DFT results

* Cu2InGaO4 (space group P2/m): DFT (PBE) ΔHf -1.15 eV atom⁻¹
* In4Te2SeS (space group P3m1): r2SCAN+D4 (remark: doubtful: it includes the strain energy of another functional's geometry) ΔHf -0.54 eV atom⁻¹
* Cd2BiAsS6 (space group P-31m), P-31m order with 33% unlike pairs: PET-MAD-S 1.6 (machine-learned potential) ΔHf -0.31 eV atom⁻¹
* CoFePt3Ni3 (space group P-4m2): DFT (PBE) ΔHf -0.12 eV atom⁻¹